DFT results

the third transition state in the aqueous oxidation of the Ge-Ge bond of GeH2(OH)-GeH3 (a cluster model of germanium) by H2SO5 (3 further explicit waters, etchant at 1 mol/L, its parts already together, multistep oxidation; at this point: 2 Ge-O bonds form, Ge-Ge breaks, O-O breaks and H transfer) was studied in B3LYP-D4/C-PCM, where its Ge–Ge_LG distance (LG: leaving group) equals 2.579 Å, its modulus of the imaginary frequency ωi equals 501 1/cm, its internuclear distance of the nascent Ge–O bond equals 3.163 Å and its attack angle relative to the bond to the leaving group equals 95 degrees.
Within B3LYP-D4/C-PCM, the transition state in the aqueous oxidation of the Ge-Ge bond of GeH2(GeH3)-GeH3 (a cluster model of germanium) by HO2⁻ (no further explicit waters, etchant at 1 mol/L, one-step oxidation; at this point: 2 Ge-O bonds form, Ge-Ge breaks and O-O breaks) is found to have a Ge–Ge_LG distance (LG: leaving group) of 2.669 Å, a modulus of the imaginary frequency ωi of 401 1/cm, an internuclear distance of the nascent Ge–O bond of 2.537 Å and an attack angle relative to the bond to the leaving group of 44 degrees.
the transition state in the aqueous oxidation of the Ge-Ge bond of GeH2(OH)-GeH3 (a cluster model of germanium) by H2O2 with F⁻ (3 further explicit waters, etchant at 1 mol/L, its parts already together, one-step oxidation; at this point: 2 Ge-O bonds form, Ge-Ge breaks, O-O breaks and H transfer) was studied in B3LYP-D4/C-PCM, where its Ge–Ge_LG distance (LG: leaving group) equals 2.604 Å, its modulus of the imaginary frequency ωi equals 489 1/cm, its internuclear distance of the nascent Ge–O bond equals 1.910 Å and its attack angle relative to the bond to the leaving group equals 67 degrees.
the third transition state in the aqueous cleavage of the Ge-Ge bond of Ge(OGeH3)3-GeH3 (a cluster model of germanium under its native oxide) by F⁻ (3 further explicit waters, etchant at 1 mol/L, associative path; at this point: Ge-O forms) was studied in B3LYP-D4/C-PCM (remark: the vibrations don't confirm a saddle), where its Ge–Ge_LG distance (LG: leaving group) equals 5.397 Å, its modulus of the imaginary frequency ωi equals 28 1/cm, its internuclear distance of the nascent Ge–O bond equals 3.291 Å and its attack angle relative to the bond to the leaving group equals 38 degrees.
Within B3LYP-D4/C-PCM, the third intermediate in the aqueous cleavage of the Ge-Ge bond of Ge(OH)-Ge at a corner of a ten-atom cage cut from germanium and capped with H, as on a (111) face (a cluster model of germanium) by HF2⁻ (3 further explicit waters, etchant at 1 mol/L, associative path; at this point: with the bond broken and a new group on the center) is found to have a Ge–Ge_LG distance (LG: leaving group) of 3.878 Å, an interatomic distance between Ge and F in the new bond of 1.842 Å and an angle θ between the newly formed bond and the bond to the leaving group (LG) of 171 degrees.
Within B3LYP-D4/C-PCM, the intermediate in the aqueous cleavage of the Ge-Ge bond of GeH2-Ge on an edge of a ten-atom cage cut from germanium and capped with H, as on a (100) face (a cluster model of germanium) by HF2⁻ (3 further explicit waters, etchant at 1 mol/L, direct path with no adduct; at this point: with the bond broken and a new group on the center) is found to have a Ge–Ge_LG distance (LG: leaving group) of 3.563 Å, an interatomic distance between Ge and F in the new bond of 1.893 Å and an angle θ between the newly formed bond and the bond to the leaving group (LG) of 162 degrees.
the intermediate in the aqueous cleavage of the Ge-Ge bond of GeH(GeH3)(OH)-GeH3 (a cluster model of germanium) by water (helped by H3PO4) (3 further explicit waters, etchant at 1 mol/L, direct path with no adduct; at this point: with the bond broken and a new group on the center) was studied in B3LYP-D4/C-PCM, where its Ge–Ge_LG distance (LG: leaving group) equals 7.982 Å.